Simulation summary

Task: estimate the rev-vdW-DF2 result for orthorhombic boron nitride (Fmm2, No. 42).
Answer: electron effective mass 0.48 m_e

Q: What does DFT-PBEsol give for rhombohedral AgAl (R-3m, No. 166)?
A: The volume is 17 Å³/atom.

Task: estimate the HSE06@PBE result for monoclinic ordered Hf$_{0.5}$Zr$_{0.5}$O$_2$ (Pc, No. 7) (ε$_{biax}$ = +2% in the (100) plane).
Answer: theoretical smallest direct gap 5.828 eV

Q: What does DFT-PBE give for tetragonal Sc$_2$PBr$_3$ (P4/mmm, No. 123)?
A: The volume is 26 Å³/atom.